Calculated properties

a Si dangling bond (backed by three O) with added Cl near the interface of SiO2 on Si0.75Ge0.25(001) strained to Si (depth in a-SiO$_2$ = 3.6 Å, relative to interface 2) was studied in HISS (remark: one site in one model; shallow levels aren't counted; a lower structure may be missing), where its equilibrium defect charge state across the full band gap of Si$_{0.75}$Ge$_{0.25}$ equals 0.00 e.